Calculated properties

We ran r²SCAN on LuNa3F6 [P-1] and found that its density is 4.43 g/cm³ and its cohesive energy is 4.80 eV/atom.
We ran r2SCAN with independent particles and HSE06's gap, at long wavelengths on potassium azide (KN3) [C2/m] (gap: HSE06, wavelength: 589, thickness: 500) and found that its long-wave refractive index by independent particles is 1.72 and its long-wave birefringence by independent particles is 0.761. As measured, KN3 (I4/mcm) has a size of the birefringence of 0.14 (at 589 nm, approximate value).